Computed values

MgMoN2 (space group P63/mmc), +2.4% biaxial strain in the (11-20) plane, other dimensions held / DFT (PBEsol) (remark: without LO-TO splitting) / ω_max(Γ): 737 1/cm
Al3P2As (space group I-4m2), +1.5% biaxial strain in the (001) plane, other dimensions held / DFT-LDA / total energy per atom referenced to zero strain: 5.360 meV per atom / half-trace of the in-plane stress tensor (compression negative): 2.641 GPa
TaWMo2S8 (space group P3m1), +0.5% biaxial strain in the (0001) plane / DFT-LDA / DOS within ~0.4 eV of E_F: 0.185 states/eV per atom
CuBi2MnO6 (space group C2/m) / r2SCAN meta-GGA (remark: not the ground state; without LO-TO splitting) / ω_max(Γ): 646 1/cm
SrBaCu2As2 (space group P-3m1) / r2SCAN meta-GGA (remark: without LO-TO splitting) / ω_max(Γ): 186 1/cm
ordered Si0.5Ge0.125Sn0.375 (space group R3m), +2% biaxial strain in the (0001) plane, other dimensions held / TM / DOS within ~0.2 eV of E_F: 0.158 states/eV per atom
Sn3Si2C3 (space group Fmm2), on the lattice of Ge3Si2C3 / HSE06 hybrid DFT / calculated band-gap energy: 0.0 eV
NaAlSnS4 (space group I-4) / SevenNet-l3i5 (machine-learned potential) / E_form: -0.9 eV atom⁻¹
TlAlNP (space group Pmc21) / DFT (PBEsol) (remark: without LO-TO splitting) / ω_max(Γ): 741 1/cm
ordered Ca2MgSb0.5As0.5Bi (space group Cm) / r2SCAN meta-GGA / mean distance between the Mg site and its first-shell neighbors: 3.077 Å
PtSnSeS2 (space group C2/m), -2.25% biaxial strain in the (010) plane / rVV10 / V/N: 24 Å³ per atom
ordered AlP0.4As0.4Sb0.2 (space group Imm2) / MS-PBEl / calculated E_g (direct): 1.331 eV
YCuGa2Al4 (space group P4/mmm) / HISS / DOS within ~0.2 eV of E_F: 0.213 states/eV per atom
Nb2SeS3 (space group P-3m1) / r²SCAN+rVV10 / DOS within ~0.4 eV of E_F: 0.515 states/eV per atom / enthalpy of mixing ΔH_mix from the P-3m1 end members NbSe2 and NbS2: -0.535 meV per atom
ordered Sc0.25Ga0.25Al0.5N (space group P3m1), +0.5% uniaxial strain along [0001] / PET-OMat-S (machine-learned potential) / Tr(κ_L)/3 at 300 K: 67.39 W/(m K) / in-plane (⊥ c) lattice thermal conductivity at 300 K: 85.20 W/(m K) / κ_ph ∥ c at 300 K: 31.79 W/(m K) / average lattice thermal conductivity of the isotopically pure crystal at 300 K: 68.84 W/(m K)
Zr4V2CN5 (space group P3m1) / r2SCAN meta-GGA (remark: doubtful) / 300 K lattice-scattering resistivity in the basal plane: 164.3 μΩ·cm / 300 K lattice-scattering resistivity along c: 141.6 μΩ·cm / total EPC strength λ: 0.599 / 300 K electron mean free path: 1.970 nm
V6PdSb (space group Pm-3) / DFT-LDA / net spin moment: 0.0 μ_B/atom
RhAg2 (space group I4/mmm) / r²SCAN+rVV10 / net spin moment: 0.3 μ_B/atom
Ba3Rh6ZnCd2 (space group C2/m) / r2SCAN meta-GGA / theoretical density: 7.342 g cm⁻³ / mean nearest-neighbour (NN) spacing: 2.680 Å / cell parameter a: 7.945 Å / lattice constant b: 13.77 Å / c: 6.064 Å / lattice parameter β (conventional cell): 115.8 °
TiWN (space group P31m) / r2SCAN meta-GGA / E_form: -0.9 eV atom⁻¹
AuCd2Ga (space group R3m) / r2SCAN meta-GGA / basal-plane resistivity scaling figure of merit (ρ_0λ): 10.97 10⁻¹⁶ Ω m² / ρλ along the c-axis: 11.25 10⁻¹⁶ Ω m²
SrC6 (space group R-3m) / r²SCAN+SOC / E_form: -0.2 eV atom⁻¹
Pt4AuCuSn2 (space group Amm2) / DFT (PBEsol) (remark: without LO-TO splitting) / ω_max(Γ): 180 1/cm
Nb2Ru (space group I4/mmm) / r2SCAN meta-GGA (remark: without LO-TO splitting) / ω_max(Γ): 265 1/cm
Hf6C (space group P-31m) / r²SCAN+SOC / calculated band-gap energy: 0.0 eV
NbMo3S2Se6 (space group P3m1) / vdW-DF-cx+SOC / DOS within ~0.4 eV of E_F: 0.226 states/eV per atom
Ti2NbAl5 (space group Pmm2) / r²SCAN+rVV10 / DOS within ~0.2 eV of E_F: 0.436 states/eV per atom
V5WC3 (space group P3m1) / r²SCAN+SOC / E_form: -0.5 eV atom⁻¹
ZnAlAsSe (space group R3m) / DFT-LDA / direction-averaged hole mass m_h (harmonic mean): 0.221 m_e
Y2OS2 (space group Ibam) / SevenNet-0 (machine-learned potential) / Debye temperature derived from elastic moduli: 319.2 K
Ca2MgN2 (space group Cc) / DFT-LDA / enthalpy of mixing ΔH_mix from the R-3c end members Ca3N2 and Mg3N2: 42.63 meV per atom
HfPdZn2 (space group F-43m) / HSE12 / bulk modulus: 133 GPa